{"formula": "orthorhombic PdHgRh2O6", "sg": "No. 65", "case": "chlorine-for-oxygen substitution (ClO) (2-fold site), 1 in 18", "xc": "PBEsol", "substitutional energy [eV]": 1.51}